We ran GGA-PBE on AuBa in P63/mmc and found that its theoretical density is 7.33 g/cc, its signed distance to the hull of all other phases (positive above) is 43 meV atom⁻¹, its energy of cohesion is 3.17 eV atom⁻¹ and its Fermi-level density of states is 0.62 per eV per atom. When IrCs3F6 in C2/m is calculated with r2SCAN meta-GGA, the theoretical density is 5.43 g/cc, the signed distance to the hull of all other phases (positive above) is 8 meV atom⁻¹ and the energy of cohesion is 3.94 eV atom⁻¹. When In3I2Br in Cmcm is calculated with r2SCAN meta-GGA, the theoretical density is 5.18 g/cc, the signed distance to the hull of all other phases (positive above) is 4 meV atom⁻¹ and the energy of cohesion is 2.45 eV atom⁻¹. We ran r2SCAN meta-GGA on La2CaS3F2 in I4/mmm and found that its theoretical density is 4.57 g/cc and its energy of cohesion is 5.72 eV atom⁻¹. We ran r2SCAN meta-GGA on ReO(PO4) in P4/n (no spin) and found that its theoretical density is 6.38 g/cc, its energy of cohesion is 5.50 eV atom⁻¹ and its Fermi-level density of states is 0.73 per eV per atom. When TiHfCa2Sb2 in P-4m2 is calculated with r2SCAN meta-GGA, the theoretical density is 5.99 g/cc, the signed distance to the hull of all other phases (positive above) is 75 meV atom⁻¹, the energy of cohesion is 4.18 eV atom⁻¹ and the Fermi-level density of states is 0.25 per eV per atom. We ran r²SCAN+rVV10 on BiYCl6 in Amm2 and found that its theoretical density is 4.36 g/cc, its signed distance to the hull of all other phases (positive above) is -3 meV atom⁻¹ and its energy of cohesion is 3.81 eV atom⁻¹. We ran r2SCAN meta-GGA on ThLaB2C2 in C2/m and found that its theoretical density is 7.18 g/cc, its energy of cohesion is 6.75 eV atom⁻¹ and its Fermi-level density of states is 0.337 per eV per atom.